Calculated properties

Task: estimate the r2SCAN result for a B–S defect pair (B(Ga)–S(N)) in GaN (charge +1, Cs symmetry, local vibrational mode: the 6th highest of 8, in a phonon gap) (remark: its lab check passed, but had no case like this).
Answer: harmonic vibrational frequency shift on substituting ¹⁰B for the defect's ¹¹B 4.1 cm-1 and harmonic ¹⁴N → ¹⁵N isotope shift for an N atom 1.60 Å from the defect B atom -4.8 cm-1

Task: estimate the r2SCAN result for interstitial C next to interstitial O in 4H-SiC (P63mc) (4H polytype, charge -2, C1 symmetry, local vibrational mode: the highest of 4 found about its light atoms).
Answer: ¹²C→¹³C isotope shift of the harmonic frequency for the defect's C atom -25.8 cm-1 and harmonic isotopic shift Δν relative to ¹²C on ¹³C labeling of a single site 1.47 Å from the C of the defect -20.8 cm-1

Task: estimate the r2SCAN result for an Al–N defect pair (Al(Sn)–N(O)) in rutile SnO2 (charge +4, C1 symmetry, local vibrational mode: the 3rd highest of 6 found about its light atoms, mainly a stretch of O-Al) (remark: its lab check passed, but had no case like this; the defect has a further local mode, which wasn't calculated).
Answer: harmonic wavenumber shift Δν for ¹⁸O-for-¹⁶O substitution at one oxygen atom 1.72 Å from the defect's aluminum -25.6 cm-1

Task: estimate the r2SCAN result for a Si–vacancy defect pair (Si(Y)–V(O)) in cubic Y2O3 (No. 206) (charge +3, C1 symmetry, local vibrational mode: the 2nd highest of 4) (remark: its lab check passed, but had no case like this).
Answer: isotopic shift Δν in the harmonic approximation (³⁰Si relative to ²⁸Si at the Si atom of the defect) -11.3 cm-1

Task: estimate the r2SCAN result for a B–O defect pair (B(Al)–O(N)) in AlN (charge -1, C1 but nearly Cs symmetry, local vibrational mode: the only one, in a phonon gap) (remark: its lab check passed, but had no case like this).
Answer: harmonic vibrational frequency shift on substituting ¹⁰B for the defect's ¹¹B 4.0 cm-1

Q: What does r2SCAN give for a N–O defect pair (N(P)–O(P)) in GaP (charge +1, Cs symmetry, local vibrational mode: the 5th highest of 6) (remark: may lie within the host's longitudinal optical band)?
A: The Δω_harm (¹⁶O → ¹⁸O at the defect O) is -17.5 cm-1.

Task: estimate the r2SCAN result for a C–O defect pair (C(As)–O(As)) in AlAs (charge 0, Cs symmetry, local vibrational mode: the 9th highest of 12 found about its light atoms, mostly of atoms other than the defect's C and O, in a phonon gap) (remark: its lab check passed, but had no case like this; further local modes may be missing).
Answer: ¹²C→¹³C isotope shift of the harmonic frequency for the defect's C atom -1.0 cm-1

Task: estimate the r2SCAN result for a N–Si defect pair (N(As)–Si(As)) in GaAs (charge -1, Cs symmetry, local vibrational mode: the 5th highest of 6, mainly a stretch of Ga-Si).
Answer: isotopic shift Δν in the harmonic approximation (³⁰Si relative to ²⁸Si at the Si atom of the defect) -9.8 cm-1

Task: estimate the r2SCAN result for a Cl–H defect pair (Cl(S)–H(i)) in 2H-WS2 (2H polytype, at the measured lattice, charge 0, Cs symmetry, local vibrational mode: the 6th highest of 6, mostly of atoms other than the defect's H, in a phonon gap) (remark: its lab check passed, but had no case like this).
Answer: harmonic LVM isotope shift, ³⁷Cl substituted for ³⁵Cl at one Cl 1.85 Å from the defect's H -5.0 cm-1

Task: estimate the r2SCAN result for a N–N defect pair (N(O)–N(O)) in rhombohedral LaAlO3 (No. 167) (charge +2, C1 symmetry, local vibrational mode: the only one, mainly a stretch of N-N) (remark: its lab check passed, but had no case like this).
Answer: ¹⁴N → ¹⁵N isotope shift of the harmonic frequency with both defect N atoms substituted -47.8 cm-1

Task: estimate the r2SCAN result for Li on Ga's site next to N on O's site in β-Ga2O3 (C2/m) (charge +2, at a 3-fold site of O and a 4-fold site of Ga, C1 symmetry, local vibrational mode: the 3rd highest of 3) (remark: its lab check passed, but had no case like this; may lie within the host's longitudinal optical band).
Answer: harmonic frequency shift on replacing the defect's ⁷Li with ⁶Li 11.4 cm-1

Task: estimate the r2SCAN result for a Sb–O defect pair (Sb(Ge)–O(i)) in Ge (at the measured lattice, charge +1, C1 symmetry, local vibrational mode: the highest of 2, an asymmetric Ge-O-Ge stretch).
Answer: Δω_harm (¹⁶O → ¹⁸O at the defect O) -43.5 cm-1

Q: What does r2SCAN give for a Li–H defect pair (Li(Zn)–H(i)) in ZnSe (charge 0, C3v symmetry, local vibrational mode: the 3rd highest of 3, a bend or wag of H across its bond to Se, 2-fold degenerate) (remark: the cell may be too small; less sure, as it changed much with one k-point)?
A: The harmonic frequency shift on replacing the defect's hydrogen with deuterium is -102.7 cm-1, the harmonic isotopic frequency ratio ω_H/ωD (D substituted for the H atom of the defect) is 1.345 and the harmonic frequency shift on replacing the defect's ⁷Li with ⁶Li is 1.9 cm-1.

Q: What does r2SCAN give for a F–Si defect pair (F(O)–Si(Hf)) in o-HfO2 (No. 29) (charge +1, at a 3-fold site of O, C1 symmetry, local vibrational mode: the 2nd highest of 3, mainly a stretch of O-Si) (remark: its lab check passed, but had no case like this)?
A: The isotopic shift Δν in the harmonic approximation (³⁰Si relative to ²⁸Si at the Si atom of the defect) is -11.3 cm-1 and the harmonic wavenumber shift Δν for ¹⁸O-for-¹⁶O substitution at one oxygen atom 1.63 Å from the defect's silicon is -21.4 cm-1.

Q: What does r2SCAN give for a Hf–O defect pair (Hf(In)–O(i)) in bixbyite In2O3 (No. 206) (charge -1, C1 symmetry, local vibrational mode: the 2nd highest of 5) (remark: its lab check passed, but had no case like this)?
A: The Δω_harm (¹⁶O → ¹⁸O at the defect O) is -6.1 cm-1.

Task: estimate the r2SCAN result for a B–Si defect pair (B(Si)–Si(Hf)) in HfSiO4 (No. 141) (charge -1, Cs symmetry, local vibrational mode: the 3rd highest of 3, in a phonon gap) (remark: its lab check passed, but had no case like this).
Answer: harmonic vibrational frequency shift on substituting ¹⁰B for the defect's ¹¹B 11.0 cm-1

Q: What does r2SCAN give for an O substitutional on F (O(F)) in α-CaF2 (charge -1, Td symmetry, local vibrational mode: the only one, 3-fold degenerate)?
A: The Δω_harm (¹⁶O → ¹⁸O at the defect O) is -16.9 cm-1.

Q: What does r2SCAN give for a N–O defect pair (N(Se)–O(Se)) in 2H-WSe2 (No. 194) (2H polytype, at the measured lattice, charge -1, C3v symmetry, local vibrational mode: the 3rd highest of 5, shared by the defect's N and O)?
A: The harmonic ¹⁴N → ¹⁵N isotope shift for the defect N atom is -6.7 cm-1 and the Δω_harm (¹⁶O → ¹⁸O at the defect O) is -17.8 cm-1.

Q: What does r2SCAN give for Ti on Mg's site next to interstitial H in MgO (Fm-3m) (charge 0, C3v symmetry, local vibrational mode: the highest of 2, mainly a stretch of Ti-H)?
A: The harmonic frequency shift on replacing the defect's hydrogen with deuterium is -586.0 cm-1 and the harmonic isotopic frequency ratio ω_H/ωD (D substituted for the H atom of the defect) is 1.399.

Task: estimate the r2SCAN result for a B–B defect pair (B(Be)–B(Be)) in alpha-BeO (charge 0, C1 symmetry, local vibrational mode: the 2nd highest of 2, shared by the defect's B and B) (remark: its lab check passed, but had no case like this; may lie within the host's longitudinal optical band).
Answer: harmonic isotope shift for ¹¹B → ¹⁰B at both B atoms of the defect 33.1 cm-1

Task: estimate the r2SCAN result for a Be–N defect pair (Be(In)–N(P)) in InP (charge +2, Cs symmetry, local vibrational mode: the 5th highest of 9 found about its light atoms).
Answer: harmonic ¹⁴N → ¹⁵N isotope shift for the defect N atom -1.9 cm-1

Q: What does r2SCAN give for Mg on Zr's site next to N on O's site in monoclinic ZrO2 (P21/c) (charge +2, at a 3-fold site of O, C1 symmetry, local vibrational mode: the highest of 2, mainly a stretch of O-N) (remark: its lab check passed, but had no case like this)?
A: The harmonic ¹⁴N → ¹⁵N isotope shift for the defect N atom is -20.6 cm-1 and the harmonic wavenumber shift Δν for ¹⁸O-for-¹⁶O substitution at one oxygen atom 1.31 Å from the defect's nitrogen is -25.2 cm-1.

Task: estimate the r2SCAN result for a C–C defect pair (C(S)–C(S)) in 2H-MoS2 (2H polytype, at the measured lattice, charge -1, D3h symmetry, local vibrational mode: the 5th highest of 5, mostly of atoms other than the defect's C and C, in a phonon gap) (remark: its lab check passed, but had no case like this).
Answer: harmonic vibrational frequency shift on substituting ¹³C for both ¹²C atoms of the defect -0.5 cm-1

Task: estimate the r2SCAN result for a N–Si defect pair (N(O)–Si(La)) in hexagonal La2O3 (charge -2, at a 6-fold site of O, C1 but nearly Cs symmetry, local vibrational mode: the 2nd highest of 3, mainly a stretch of O-Si) (remark: its lab check passed, but had no case like this).
Answer: isotopic shift Δν in the harmonic approximation (³⁰Si relative to ²⁸Si at the Si atom of the defect) -6.7 cm-1 and harmonic wavenumber shift Δν for ¹⁸O-for-¹⁶O substitution at one oxygen atom 1.76 Å from the defect's silicon -17.8 cm-1